When CsKGeCl6 (F-43m) is calculated with DFT-HSE06 (remark: doubtful: it includes the strain energy of another functional's geometry), the energy of mixing from K2GeCl6 and Cs2GeCl6 in the I4/m structure is 7.220 meV/atom.